DFT results

Formula  Symmetry  Case  Theory  Remark  Result
TiIrCoGe  I-4m2  uniaxial strain ε = -1% along [001]  PET-OMat-S (machine-learned potential)  -  lowest q = 0 optical phonon frequency ν_opt (minus sign if imaginary) 108.2 cm⁻¹
Ba2SrMn2O8  R-3m  +1.5% biaxial strain in the (0001) plane  PBEsol  -  lowest q = 0 optical phonon frequency ν_opt (minus sign if imaginary) -57.96 cm⁻¹
cubic ZrO2  Fm-3m  -  LDA  -  lowest q = 0 optical phonon frequency ν_opt (minus sign if imaginary) 260.1 cm⁻¹
AgMn2InTe4  I-42m  under biaxial strain of +1.5% in the (001) plane  PBEsol  -  lowest q = 0 optical phonon frequency ν_opt (minus sign if imaginary) 36.49 cm⁻¹
Au2MgZn  P4/mmm  in the Au2AgZn lattice  HSE06  -  lowest q = 0 optical phonon frequency ν_opt (minus sign if imaginary) 55.34 cm⁻¹
Ba2CdGa2O6  C2/m  -  PBEsol  -  lowest q = 0 optical phonon frequency ν_opt (minus sign if imaginary) -72.98 cm⁻¹; one-third of the trace of the high-frequency dielectric tensor 4.440; zero-frequency electronic refractive index (directional average) 2.107
ScNbSe4  P2/c  -  PBEsol  -  lowest q = 0 optical phonon frequency ν_opt (minus sign if imaginary) 33.77 cm⁻¹
LiLaAg2  R-3m  -  PBEsol  -  lowest q = 0 optical phonon frequency ν_opt (minus sign if imaginary) 94.29 cm⁻¹
Mg2BeSe3  Cc  -  r2SCAN  -  lowest q = 0 optical phonon frequency ν_opt (minus sign if imaginary) 68.59 cm⁻¹
CSe2 (carbon diselenide)  Cmce  -  HSE06+D3  doubtful: two programs disagree under rVV10  lowest q = 0 optical phonon frequency ν_opt (minus sign if imaginary) 19.33 cm⁻¹
HfTa2TiN2  Pm  -  PBEsol  -  lowest q = 0 optical phonon frequency ν_opt (minus sign if imaginary) 129.1 cm⁻¹; dimensionless electron–phonon coupling λ_el-ph 0.253; electron mean free path (EMFP) at 300 K 7.532 nm
W2B (tungsten hemiboride)  I4/mcm  uniaxial strain ε = +4.5% along [100]  HSE06  -  lowest q = 0 optical phonon frequency ν_opt (minus sign if imaginary) -83.37 cm⁻¹
Ge3Si5  R3m  uniaxial strain ε = +0.8% along [0001]  HSE12s  -  lowest q = 0 optical phonon frequency ν_opt (minus sign if imaginary) 66.63 cm⁻¹
La3InO  P4/mmm  -  HSE06  -  lowest q = 0 optical phonon frequency ν_opt (minus sign if imaginary) 65.04 cm⁻¹
HfZr2Pd  P4/mmm  -  HSE06  -  lowest q = 0 optical phonon frequency ν_opt (minus sign if imaginary) 83.26 cm⁻¹
CdPb3S3Se  R3m  on the lattice of MgPb3S3Se  HSE06  -  lowest q = 0 optical phonon frequency ν_opt (minus sign if imaginary) 39.83 cm⁻¹
Ca4Cd  I4/m  -  PBEsol  -  lowest q = 0 optical phonon frequency ν_opt (minus sign if imaginary) 84.03 cm⁻¹
TaCo2B2  I4/mmm  -2.25% biaxial strain in the (110) plane  r2SCAN  -  lowest q = 0 optical phonon frequency ν_opt (minus sign if imaginary) 163.2 cm⁻¹
Hf3Si2  P4/mbm  +1% biaxial strain in (001), no Poisson relaxation  PBEsol  -  lowest q = 0 optical phonon frequency ν_opt (minus sign if imaginary) 95.94 cm⁻¹
Pb5SeTe4  C2/m  under biaxial strain of +1% in the (010) plane  PBEsol  -  lowest q = 0 optical phonon frequency ν_opt (minus sign if imaginary) 27.24 cm⁻¹
Rb2YH5  I4mm  -  PBEsol  -  lowest q = 0 optical phonon frequency ν_opt (minus sign if imaginary) -137.6 cm⁻¹; one-third of the trace of the high-frequency dielectric tensor 2.197; zero-frequency electronic refractive index (directional average) 1.482; double refraction (n_e − n_o) -0.061
NiTe (nickel monotelluride)  R-3m  under uniaxial strain of +2% in the [1-100] direction, other dimensions fixed  r2SCAN+D3(BJ)  -  lowest q = 0 optical phonon frequency ν_opt (minus sign if imaginary) 78.22 cm⁻¹
Rb2LiSb  F-43m  -  PBEsol  -  lowest q = 0 optical phonon frequency ν_opt (minus sign if imaginary) 68.54 cm⁻¹
HfZr2S4Se2  P-3m1  -  rVV10  -  lowest q = 0 optical phonon frequency ν_opt (minus sign if imaginary) 20.49 cm⁻¹